Calculated properties

compound, symmetry, case, method, remark, result
zincblende AlP, -, -, r²SCAN, -, m_h* (harmonic average over directions) 0.359 m_e
MgSe2Zn, #156, -, r²SCAN, -, calculated E_gap 2.1 eV
GeSi5, #8, -1.2% (001) biaxial strain, r²SCAN, -, average volume per atom 22 Å^3/atom
CGe3Si2, #44, at 15 gigapascals, GFN1-xTB (tight binding), -, average volume per atom 17 Å^3/atom
IMg2P, #160, -, PBE+D3, -, elastic stiffness constant C33 34.31 GPa; elastic stiffness constant C44 4.58 GPa
BrClV, #8, +1% strain applied along the [100] axis, PBE+D3(BJ), -, longest Br–X distance (X = first-shell neighbor) 2.594 Å; average strain perpendicular to the loading direction -0.218 %
Lu2ScGa9, P-3m1, -, PW91, doubtful: it includes the strain energy of another functional's geometry, ΔE_f -0.5 eV/atom
MoO6TaV2, #146, +1% strain applied along the [0001] axis, PBE, -, average strain perpendicular to the loading direction -0.438 %
Co5Fe3, #25, -0.8% (010) biaxial strain, MEAM (force field), -, energy difference ΔE with respect to the unstrained lattice 1.700 meV atom⁻¹; mean in-plane stress σ_∥ (positive = tensile) -2.823 GPa
C2HfZr, #59, -, TPSS, -, calculated E_gap 0.0 eV
Cs3KAg2Sb2, Pm, -, RPBE, -, effective mass of electrons 0.33 m_e
calcite-type AlBO3, #167, -, CHGNet 0.3.0 (machine-learned potential), without LO-TO splitting, ω_max(Γ) 1113 cm-1
K2O3Te, #147, -3% (0001) biaxial strain, PET-OMat-S+D3(BJ) (machine-learned potential), -, energy difference ΔE with respect to the unstrained lattice 8.686 meV atom⁻¹; mean in-plane stress σ_∥ (positive = tensile) -2.374 GPa
NaCl-type CuI, -, -, PET-OMat-S (machine-learned potential), doubtful: it includes the strain energy of another functional's geometry, energy difference ΔE with respect to the wurtzite phase 223.3 meV atom⁻¹
Co3Mn2S2, #166, -4.5% (0001) biaxial strain, PBEsol, -, density of states within about 0.2 eV of the Fermi energy 0.773 states/eV per atom; degree of spin polarisation around E_F 68.40 %; largest local magnetic moment (spin contribution) 3.398 μ_B; energy difference ΔE with respect to the unstrained lattice 45.31 meV atom⁻¹; mean in-plane stress σ_∥ (positive = tensile) -13.95 GPa
InSb, #59, +1% (100) biaxial strain, revPBE+D3(BJ), -, density of states within about 0.2 eV of the Fermi energy 0.600 states/eV per atom; avg. Fermi velocity v_F 8.218 10⁵ m/s; energy difference ΔE with respect to the unstrained lattice 1.835 meV atom⁻¹; mean in-plane stress σ_∥ (positive = tensile) 0.228 GPa
AsBiSeTe2, #160, using the BiSbSeTe2 cell parameters, PET-OMat-S+D3(BJ) (machine-learned potential), without LO-TO splitting, ω_max(Γ) 184 cm-1
tetragonal BaTiO3, P4mm, -1.5% biaxial strain in the (100) plane, rigid-ion Morse (force field), doubtful, lowest Γ-point phonon frequency excluding acoustic modes (imaginary reported as negative) 194.4 cm-1
Nb5FeRh10C4, P4/m, -, PBE, -, average volume per atom 13 Å^3/atom
SSeTeZn3, #156, -, rev-vdW-DF2, -, calculated E_g (direct) 0.205 eV
O2Rb2Sn, #19, "-1.5% biaxial strain parallel to (001), zero out-of-plane strain", PBE, -, energy difference ΔE with respect to the unstrained lattice 1.709 meV atom⁻¹; mean in-plane stress σ_∥ (positive = tensile) -0.729 GPa
Pb3Ge3STe5, Pmmm, -, r²SCAN, -, average volume per atom 30 Å^3/atom
NbRu4TaTi2, #123, "+2.4% biaxial strain parallel to (001), zero out-of-plane strain", PBEsol, -, density of states within about 0.2 eV of the Fermi energy 0.827 states/eV per atom; mean in-plane stress σ_∥ (positive = tensile) 11.55 GPa
WZrS4, -, "sheet, -0.5% uniaxial strain in its plane, at right angles to a shortest lattice vector", PBEsol, -, E_vac − E_F 6.1 eV
CPbSSi, -, two-dimensional (2D) nanosheet, rev-vdW-DF2, doubtful, electron affinity χ 4.4 eV
Ag2Al5Co, #164, +0.8% strain applied along the [0001] axis, EAM (force field), doubtful: it relaxed to a cell whose proportions differ from the given one's by over 8%, average volume per atom 16 Å^3/atom
AlInN2, #141, -, PBE, -, average volume per atom 11 Å^3/atom
GdTlZn, #194, -, SevenNet-0 (machine-learned potential), -, average volume per atom 24 Å^3/atom
GeSe, -, "two-dimensional (2D) nanosheet, under an in-plane biaxial strain of -3%", PBEsol, -, energy difference ΔE with respect to the unstrained lattice 19.43 meV atom⁻¹; mean in-plane 2D stress (positive = tensile) -2.702 N/m
Co2Pd2SiGe, P3m1, -, PET-OMat-S (machine-learned potential), doubtful: it relaxed to a cell whose proportions differ from the given one's by over 8%; without LO-TO splitting, ω_max(Γ) 363 cm-1
cubic NiO6Sr2W, -, -, mBJ, doubtful, effective mass of electrons 3.32 m_e
PbSSeSn, #6, -1.5% strain applied along the [010] axis, LDA, "doubtful: the k-points may have missed a band edge, or a crossing of bands", m_h* (harmonic average over directions) 0.339 m_e